Computed values

compound, symmetry, functional, zero-point renormalization of the band gap at fixed lattice parameters (r2SCAN phonons) [meV], "band gap renormalization at room temperature (fixed lattice, r2SCAN phonons) [meV]"
AgAlTe2, I-42d, r2SCAN's harmonic phonons, -41, -87